DFT results

When tetragonal InAsS4 (I-4) is calculated with PBEsol, the lowest optical phonon at the zone centre (negative if imaginary) is 68.65 cm⁻¹, the mean electronic relative permittivity is 6.360, the long-wavelength refractive index (mean over directions) is 2.522 and the birefringence (extraordinary less ordinary index) is 0.088. We ran r2SCAN on rhombohedral Cd2Mg2S3Te (R3m) (remark: doubtful: two programs disagree under PBEsol) and found that its lattice thermal conductivity along the c axis at 300 K is 1.845 W/(m K). When tetragonal K2CdSnS4 (I-4) is calculated with PBEsol (remark: without LO-TO splitting), the top optical phonon is 347 cm-1. We ran MACE-MPA-0 (machine-learned potential) on cubic Cs6OTe2 (Fm-3m) and found that its shear modulus (Hill average) is 3.87 GPa, its Young's modulus (Hill average) is 10.54 GPa, its elastic constant C11 is 25.57 GPa, its elastic constant C12 is 6.31 GPa, its elastic constant C44 is 1.87 GPa and its Poisson's ratio (Hill average) is 0.362.